| Formula | System | Method | Remark | Result |
|---|---|---|---|---|
| bare TiN(100) | reaction Ru(EtCp)2 → C14H17Ru* + H* (by C-H scission, on the surface's metal atoms; Ru(EtCp)2 = bis(ethylcyclopentadienyl)ruthenium) at a full inhibitor layer of octylphosphonic acid (bound by OctPO3H2 → PC8H18O3* + ½ H2; 5.0 per nm²), 1.78 nm² cell, gas at 10 Pa | transition-state theory on r2SCAN+rVV10 | not checked against measurements; from a constrained structure, not a true saddle; its electronic state is in doubt; with estimated vibrations | Arrhenius activation energy for reaction from the adsorbed state (250 °C) 3.19 eV; log10(ν / s⁻¹) of the reaction out of the adsorbed state at 250 °C 13.5; log10(k/s⁻¹) from the adsorbed state at 250 °C -17.3 |
| chlorinated (-111) face of monoclinic-phase HfO₂ with 2.3 singly coordinated and 6.9 bridging Cl ligands per nm² | reaction Cl* + RuO4 → RuO4Cl* (bound by one of its O in the place of that Cl), supercell area 1.31 nm², p_gas = 10 Pa | transition-state theory on HSE06-D3(BJ)//r2SCAN+rVV10 | r2SCAN+rVV10 missed its lab check on sticking probabilities; includes the strain of a crowded layer | Arrhenius activation energy for reaction from the adsorbed state (250 °C) 1.28 eV; log10(k/s⁻¹) from the adsorbed state at 250 °C -1.4; common logarithm of the rate coefficient for the reverse process (per second) at 250 °C 10.3; log10 of the site-normalised forward rate (s⁻¹) at 250 °C, reverse step neglected -8.7 |
| amorphous SiO₂ with 4.1 OH/nm² | reaction O-H* + MoCl5 → O-MoCl4* + HCl at a full inhibitor layer of (dimethylamino)dimethyl(3,3,3-trifluoropropyl)silane (bound by SiMe2(C2H4CF3)(NMe2) + H* → SiC5H10F3* + C2H7N; 2.1 per nm²), supercell area 1.45 nm², p_gas = 10 Pa | transition-state theory on HSE06-D3(BJ)//r2SCAN+rVV10 | not checked against measurements; an unconfirmed saddle; one patch of a glass that a learned potential made; the slab has a lower form; with estimated vibrations | Arrhenius activation energy for reaction from the adsorbed state (400 °C) 1.13 eV; log10(k/s⁻¹) from the adsorbed state at 400 °C 3.7; common logarithm of the rate coefficient for the reverse process (per second) at 400 °C 11.2; lg of the reactive collision probability at the surface at 400 °C -8.8 |
| clean (110) facet of W | reaction ZrCp(NMe2)3 → C11H22N3Zr* + H* (by C-H scission; ZrCp(NMe2)3 = (cyclopentadienyl)tris(dimethylamido)zirconium) at a full inhibitor layer of aniline (bound by aniline → C6H6N* + ½ H2; 2.7 per nm²), less one molecule per cell,, supercell area 1.48 nm², p_gas = 10 Pa | transition-state theory on rev-vdW-DF2//r2SCAN+rVV10 | not checked against measurements; with estimated vibrations | Arrhenius activation energy for reaction from the adsorbed state (250 °C) 0.77 eV; log10(k/s⁻¹) from the adsorbed state at 250 °C 5.7; common logarithm of the rate coefficient for the reverse process (per second) at 250 °C 4.3; lg of the reactive collision probability at the surface at 250 °C -3.7 |